Calculated properties

formula; symmetry; system; method; remark; ΔE_sub [eV]
TaNb2AlB8; P6/mmm; vanadium on the Ta site, 1 in 4; LDA; doubtful: it includes the strain energy of another functional's geometry; -0.08
YScAgCu; P4mm; Li_Cu, 1 in 8; PET-MAD-S 1.6 (machine-learned potential); -; 0.66
Sc2Se; P-3m1; P_Se, 1 in 9; GGA-PBEsol; -; 0.36
Ti8C5; R-3m; Mn_Ti (3-fold site), 1 in 16; GGA-PBEsol; -; 1.16
CdI2-type SiS2; P-3m1; Rh substituting for Si, 1 in 9; r2SCAN+D3(BJ); -; 0.44
HfTi2In; P4/mmm; Zn_In, 1 in 8; GGA-PBEsol; -; 0.29
Zr2Ta2MoC5; C2/m; N_C (next to 6 Ta), 1 in 15; GGA-PBEsol; -; -1.05
WIrRh2; Amm2; Mo substituting for W (site 2 of 2), 1 in 8; r²SCAN; -; 0.06
Nb3GaC2; P63/mmc; Hf_Nb (3-fold site), 1 in 24; PET-OMat-S (machine-learned potential); -; -0.61
In5Ga2P5As2; Imm2; Si_As (next to 4 In), 1 in 4; r2SCAN-L; doubtful: it includes the strain energy of another functional's geometry; 1.55
ZrPtSe2Te2; P3m1; I substituting for Se (next to 3 Zr), 1 in 8; r2SCAN+rVV10; doubtful: it includes the strain energy of another functional's geometry; 0.44
CuRh2O4; Fd-3m; S substituting for O, 1 in 16; vdW-DF; doubtful: it includes the strain energy of another functional's geometry; 1.27
C15 TaCr2; -; Pt_Ta, 1 in 8; MACE-MPA-0 (machine-learned potential); -; -0.13
YRh2Ga2; Cmme; In_Ga (4-fold site), 1 in 12; r2SCAN+SOC; doubtful: it includes the strain energy of another functional's geometry; 0.60
Ti3Pd5; P4/mmm; Ta substituting for Ti (next to 9 Pd and 5 Ti), 1 in 12; GGA-PBEsol; -; 0.82
La2Ni4AuSb3; P-4m2; Hg_Au, 1 in 4; SOGGA; -; 0.25